Calculations on AsS₃Y (Ama2, no. 40) with r²SCAN and r²SCAN+rVV10 yield an index of refraction for a-polarized light of 2.369, an index of refraction for b-polarized light of 2.444 and a refractive index for light polarized along the c axis of 2.419.
With r²SCAN, we obtain for Cu4HfS4 (I-42m) a no of 2.780 and a refractive index for light polarized along the c axis of 2.745.
With r²SCAN, we obtain for SSe₂ (P2₁, no. 4) an index of refraction for b-polarized light of 2.256, a refractive index for light polarized at θ = 85° from z and φ = 180° from x of 2.617 and a refractive index for light polarized at θ = 5° from z and φ = 0° from x of 3.295.
With r²SCAN, we obtain for chalcopyrite GaInP₂ (I-42d, no. 122) a no of 3.107 and a refractive index for light polarized along the c axis of 3.083.
With r²SCAN and r²SCAN+rVV10, we obtain for MgCdTe2 (Cm) a refractive index for light polarized at θ = 55° from z and φ = 0° from x of 2.450, a refractive index for light polarized at θ = 35° from z and φ = 180° from x of 2.454 and an index of refraction for b-polarized light of 2.468.
Calculations on Ba3Dy4O9 (R32) with r²SCAN yield a no of 1.975 and a refractive index for light polarized along the c axis of 2.001.
With r²SCAN, we obtain for Ag₂BaS₂Se₂Si (C2, no. 5) an index of refraction for b-polarized light of 2.383, a refractive index for light polarized at θ = 53° from z and φ = 0° from x of 2.495 and a refractive index for light polarized at θ = 37° from z and φ = 180° from x of 2.568.
Calculations on Ga₃N₄Sc (Cm, no. 8) with r²SCAN yield a refractive index for light polarized at θ = 50° from z and φ = 180° from x of 2.389, an index of refraction for b-polarized light of 2.399 and a refractive index for light polarized at θ = 40° from z and φ = 0° from x of 2.420.